DFT results

[MACE-MPA-0 (machine-learned potential)] hexagonal cobalt boride Co2B (space group P6_3/mmc) (remark: without LO-TO splitting): highest zone-center phonon = 616 cm-1
[HSE06 hybrid DFT] TiAgAl (space group P63/mmc) (remark: without LO-TO splitting): highest zone-center phonon = 309 cm-1
[PET-OMat-S (machine-learned potential)] hexagonal Au-Cu-In compound AuCuIn (space group P-6m2) (remark: without LO-TO splitting): highest zone-center phonon = 170 cm-1
[PET-OMat-S (machine-learned potential)] Os2As2TeSe (space group P-1) (remark: without LO-TO splitting): highest zone-center phonon = 309 cm-1